DFT results

fourth transition state in the aqueous cleavage of the Si-N bond of SiF3-NHSiH3 (a cluster model of silicon nitride) by HF, 6 further explicit waters, etchant at 1 mol/L, associative path; at this point: Si-N breaks and H transfer by B3LYP-D4/C-PCM => interatomic distance r(Si-N) for the bond to the departing group 3.098 Å, magnitude of the imaginary wavenumber 67 cm-1
second intermediate in the aqueous cleavage of the Si-N bond of Si(NHSiH3)2(OH)-NHSiH3 (a cluster model of silicon nitride) by F⁻ with NH4⁺, 3 further explicit waters, etchant at 1 mol/L, its parts already together, associative path; at this point: adduct by B3LYP-D4/C-PCM => interatomic distance r(Si-N) for the bond to the departing group 2.022 Å, new Si–F bond length 1.737 Å, ∠(new ligand–central atom–leaving group) 179 °